Calculated properties

Within DFT-r2SCAN, P bound to the N vacancy in hafnium mononitride [Fm-3m, cubic] (remark: not checked against measurements; the small cell strains the interstitial, raising its energy) is found to have a log10 of the vacancy-to-host-atom ratio at which half of the phosphorus is trapped at 100 °C of -78.0, a log10 of the vacancy-to-host-atom ratio at which half of the phosphorus is trapped at 400 °C of -43.0 and a log10 of the vacancy-to-host-atom ratio at which half of the phosphorus is trapped at 800 °C of -26.7.

P trapped at a vacancy of Mo in Mo3Al [Pm-3n] was studied in RPBE on rescaled r2SCAN geometries (remark: not checked against measurements), where its log10 of the vacancy-to-host-atom ratio at which half of the phosphorus is trapped at 100 °C equals -84.6, its log10 of the vacancy-to-host-atom ratio at which half of the phosphorus is trapped at 400 °C equals -47.3 and its log10 of the vacancy-to-host-atom ratio at which half of the phosphorus is trapped at 800 °C equals -29.9.

Within PBEsol on rescaled r2SCAN geometries, P bound to the Al vacancy in platinum dialuminide [Fm-3m, cubic] (remark: not checked against measurements; the lowest interstitial has a host atom off its site, which may take a high barrier to reach; in the undisturbed crystal it would dissolve less, bind to vacancies much more strongly and perhaps move faster) is found to have a log10 of the vacancy-to-host-atom ratio at which half of the phosphorus is trapped at 100 °C of -21.3, a log10 of the vacancy-to-host-atom ratio at which half of the phosphorus is trapped at 400 °C of -11.7 and a log10 of the vacancy-to-host-atom ratio at which half of the phosphorus is trapped at 800 °C of -7.2.